compound & symmetry & system & method & remark & result & experiment \\
\hline
CdZn2STe2 & C222 & - & r²SCAN & - & lattice constant a 4.225 Å; lattice constant b 7.238 Å; lattice constant c 9.704 Å & - \\
Zr3W3Al2C4 & P3m1 & - & r²SCAN & - & lattice constant a 3.147 Å; lattice constant c 19.18 Å & - \\
LiEuH3 & Pm-3m & sodium replacing lithium, 1 out of 7 & GGA-PBEsol & - & lattice constant a 3.698 Å; mean distance from the doped site to its 6 nearest neighbours 1.983 Å; change in volume per atom 3.720 % & - \\
Pt7Cu & Fm-3m & Pd substituting for Cu, 1 in 4 & r²SCAN & - & lattice constant a 7.821 Å; mean distance from the doped site to its 12 nearest neighbours 2.796 Å; change in volume per atom 0.603 % & - \\
Sb2AsS2 & C2/m & chromium replacing antimony (3-fold site), 1 out of 12 & r2SCAN+D3(BJ) & - & lattice constant a 10.81 Å; lattice constant b 3.942 Å; lattice constant c 12.08 Å; mean distance from the doped site to its 3 nearest neighbours 2.457 Å; change in volume per atom -3.071 % & - \\
TaWIr3Co3 & Amm2 & manganese replacing iridium (site 1 of 2), 1 out of 12 & r²SCAN & - & lattice constant a 4.271 Å; lattice constant b 5.378 Å; lattice constant c 9.145 Å; mean distance from the doped site to its 12 nearest neighbours 2.618 Å; change in volume per atom -0.865 % & - \\
Au8Ag3Ga2 & Cmmm & - & r²SCAN & - & lattice constant a 7.831 Å; lattice constant b 15.59 Å; lattice constant c 4.004 Å & - \\
Ni7Si & Fm-3m & - & r²SCAN & - & lattice constant a 6.950 Å & - \\
YSc3Al4N8 & Cm & - & HSE06 & - & lattice constant a 9.729 Å; lattice constant b 4.460 Å; lattice constant c 8.467 Å; β of the conventional cell 115.8 ° & - \\
CuNb2O6 & P-1 & - & HSE06 & not the ground state & lattice constant a 3.844 Å; lattice constant b 5.149 Å; lattice constant c 6.495 Å; density 5.105 g/cm³; mean distance to the nearest neighbour 1.857 Å; shortest distance between two atoms 1.778 Å & CuNb2O6 (phase not stated): density 5.6 g/cm³ \\
HgGa4As4S & R3m & - & HSE06 & - & lattice constant a 4.032 Å; lattice constant c 49.84 Å; density 5.760 g/cm³; mean distance to the nearest neighbour 2.436 Å; shortest distance between two atoms 2.291 Å & - \\
hexagonal ZrO & P-62m & lanthanum replacing zirconium (6-fold site), 1 out of 18 & r²SCAN & - & lattice constant a 5.347 Å; lattice constant c 3.201 Å; mean distance from the doped site to its 6 nearest neighbours 2.422 Å; change in volume per atom 2.665 % & - \\